Simulation summary

formula	symmetry	case	method	remark	ionization energy [eV]	observed
(11-20)-oriented Cd$_2$HgSeTe$_2$ surface	#156	6.8 Å film	DFT-PBEsol	-	5.2	-
SnGe3Se4	P21/m	sheet, 2 layers	DFT (LDA)	-	4.9	-
gallium(II) sulfide	-	As dopant on a S site in a sheet, under +1.2% of biaxial strain in its plane, 5.56% As	HSE03	doubtful	6.3	-
CdCl2-type cobalt(II) chloride	-	two-dimensional crystal, 5 layers	rVV10	-	6.6	-
(11-20)-oriented ordered Hg$_{0.5}$Zn$_{0.5}$Te surface	#156	4.4 Å film	RPBE+D3(BJ)	-	5.3	-
(001)-oriented rutile hafnia surface	#136	4.8 Å film	DFT-PBE	-	4.7	-
(100)-oriented YSc$_2$InN$_4$ surface	#119	6.9 Å film	DFT-PBEsol	-	3.8	-
CsNaCl2	R-3m	(11-20) surface, 4.4 Å film	HSE06@PBE	-	6.9	-
(11-20)-oriented CaZrSb$_2$ surface	#166	8.4 Å film	DFT-PBE	-	4.0	-
(010)-oriented LiSbSe$_2$ surface	#11	17.2 Å film	DFT-PBE	-	4.8	-
YLuCl6	-	Te substituting for Cl in a sheet, 1 in 24	HSE03	-	7.1	-
SnBiSbTe$_4$	-	two-dimensional crystal	DFT-r2SCAN	-	5.0	-
(110)-oriented ZrSnS$_4$ surface	#74	7.6 Å film	DFT-PBE	-	6.1	-
Mg3ICl5	P31m	sheet, 2 layers	DFT (LDA)	-	7.3	-
(010)-oriented ordered CuCl$_{0.5}$I$_{0.5}$ surface	#26	7.0 Å film	DFT-PBE	-	4.8	-
(11-20)-oriented O3-NaScO$_2$ surface	-	7.9 Å film	DFT-PBEsol	-	4.5	-
(001)-oriented rutile stannic oxide surface	-	8.0 Å film	DFT (LDA)	-	6.6	SnO2 (P42/mnm): ionisation energy 8.6 eV
(11-20)-oriented ScGaZnO$_4$ surface	#160	4.9 Å film	DFT (LDA)	-	5.9	-
beta-Ge3N4	P63/m	(0001) surface, 6.2 Å film	WC	-	6.1	-
(0001)-oriented β-silicon nitride surface	-	4.4 Å film	DFT (LDA)	-	6.3	-
(10-10)-oriented WZ indium(III) phosphide surface	-	3.6 Å film	HSE06@PBE	-	5.7	InP (F-43m): ionisation energy 5.75 eV
(110)-oriented B1 sodium bromide surface	-	12.6 Å film	HSE06@PBE	-	6.8	-
(010)-oriented orthorhombic KCNS surface	-	13.1 Å film	DFT-PBEsol	-	6.0	-
24H-cadmium(II) iodide	-	two-dimensional crystal, 1 layer	PBE+D3(BJ)	-	6.3	-
(010)-oriented InGa$_2$As$_3$ surface	#36	7.1 Å film	DFT-r2SCAN	-	5.2	-
YInSSe$_2$	#160	two-dimensional crystal, 1 layer	HSE06@PBE	doubtful	7.5	-
ordered Hf$_{0.5}$Ti$_{0.5}$SiTe$_4$	-	two-dimensional crystal	PBEsol0	-	5.4	-
(10-10)-oriented Mg$_4$PBr$_5$ surface	#189	13.6 Å film	r2SCAN+rVV10	-	5.8	-
(100)-oriented LuTiO$_3$Cl surface	#12	4.8 Å film	DFT-PBE	-	6.7	-
Ta2O5	Cmmm	(100) surface, 9.7 Å film	DFT-PBEsol	-	6.2	-
MgSnI$_6$	-	two-dimensional crystal	DFT-HSE06	-	7.1	-
(100)-oriented tetragonal double perovskite Sr$_2$GaSbO$_6$ surface	-	8.3 Å film	WC	-	5.8	-